1. tetragonal SrCa2Zn2 (P4/mbm): PET-OMAD-S (machine-learned potential) (remark: doubtful: it relaxed to a cell whose proportions differ from the given one's by over 8%) C44 16.50 GPa, νH 0.328